Computed values

We ran r²SCAN on As2Sc6SnTe3 [C2/m] and found that its mean Bader basin volume V_Bader of Sc is 12.1 Å3, its mean Bader basin volume V_Bader of Sn is 36.7 Å3, its mean Bader basin volume V_Bader of As is 32.1 Å3 and its mean Bader basin volume V_Bader of Te is 37.7 Å3. When Au2La7Pt2 [Imm2] is calculated with r²SCAN, the mean Bader basin volume V_Bader of La is 27.6 Å3, the mean Bader basin volume V_Bader of Pt is 35.0 Å3 and the mean Bader basin volume V_Bader of Au is 36.9 Å3.